pristine Ru(0001), trimethylaluminium adsorbed on a full inhibitor layer of (dimethylamino)trimethylsilane (bound by SiMe3(NMe2) → SiC5H14N* + ½ H2; 1.9 per nm²), less one molecule per cell,, 1.57 nm² cell by optB88-vdW//r2SCAN+rVV10 (remark: not checked against measurements) => molecular E_ads, negative for exothermic adsorption -1.63 eV
bare C54 TiSi2(001) surface, HfCl4 adsorbed on a full inhibitor layer of butylphosphonic acid (bound by BuPO3H2 → PC4H10O3* + H*; 3.8 per nm²), 1.57 nm² cell, gas at 10 Pa by transition-state theory on r2SCAN+rVV10 (remark: not checked against measurements; the slab has a lower form; with estimated vibrations) => log10 θeq of the intact molecule at 250 °C, neglecting reactions -1.6
La replacing Hf in the TiN(001) / a-HfO2 / TiN(001) stack with 5.2 O atoms per nm² in excess, 2.9 Å from the electrode's outer plane at interface 1, at a site bonded to 1 N + 7 O, 8.6×10¹³ per cm² by LAK (remark: one site in one model) => change in the electrode's Bader electron count caused by the defect -0.40, QTAIM atomic charge of La 2.21 e
polar orthorhombic (Pca21) HfO2 with Al on 12.5% of the cation sites, Ge on 6.25% of the cation sites and compensating vacancies on 3.12% of the O sites, stress-free, one quasi-random Hf26Al4Ge2O62 cell by r2SCAN+rVV10 (remark: the polar phase is strongly distorted) => cell volume per cation 32.39 Å^3, ⟨δ_polar⟩ of the anions from fluorite sites 0.147 angstrom
elementary step Ir(cyclo[CCHCHCHCH])(COD)* → Ir(COD)* + cyclo[CCHCHCHCH]* over Ir(211), cod: 1,5-cyclooctadiene by harmonic transition-state theory on optB88-vdW//rev-vdW-DF2 (remark: the same calculation in rev-vdW-DF2 missed its lab check on barriers; no saddle, and the path may rise further) => 200 °C forward rate constant, log10(k/s⁻¹) 6.5, 300 °C forward rate constant, log10(k/s⁻¹) 7.6, 400 °C forward rate constant, log10(k/s⁻¹) 8.4, base-10 logarithm of the per-site reverse rate constant in s⁻¹ at 300 °C and unit coverages 4.9
hydroxylated m-ZrO2(-111) with 4.5 bridging OH/nm², reaction O-H* + Ru(EtCp)2 → O-Ru(EtCp)* + EtCpH (Ru(EtCp)2 = bis(ethylcyclopentadienyl)ruthenium) at a full inhibitor layer of trimethoxy(propyl)silane (bound by Si(nPr)(OMe)3 + H* → SiC5H13O2* + CH4O; 2.3 per nm²), 1.33 nm² cell, gas at 10 Pa by transition-state theory on HSE06-D3(BJ)//r2SCAN+rVV10 (remark: not checked against measurements; from a constrained structure, not a true saddle; with estimated vibrations) => Ea(from adsorbed state, 250 °C) in the Arrhenius rate law 4.77 eV, log10 of the rate constant from the adsorbed state in s⁻¹ at 250 °C -33.5, log10 of the reactive uptake coefficient at 250 °C -45.3
gaseous GaF3(OMe2), name: (dimethyl ether)trifluorogallium by binary-encounter-Bethe (BEB) theory on Hartree-Fock orbitals with an ωB97M-V threshold (remark: not checked against measurements) => electron-impact ionisation rate coefficient for Maxwellian electrons at kT = 2 eV 3.8e-17 m³/s, electron-impact ionisation rate coefficient for Maxwellian electrons at kT = 3 eV 5.7e-16 m³/s, electron-impact ionisation rate coefficient for Maxwellian electrons at kT = 5 eV 6.2e-15 m³/s, electron-impact ionisation rate coefficient for Maxwellian electrons at kT = 10 eV 4.9e-14 m³/s
gas-phase reaction Al(CH3CH(CH2)CH3)2(N(CH3)2) → AlH(CH3CH(CH2)CH3)(N(CH3)2) + CH3C(CH2)CH3 by PBE0-D3(BJ) (remark: the same calculation in ωB97M-V missed its lab check) => molar enthalpy of reaction at 298 K 112.3 kJ/mol, entropy change on reaction at a temperature of 298 K and a pressure of 1 bar 184 J/(mol K)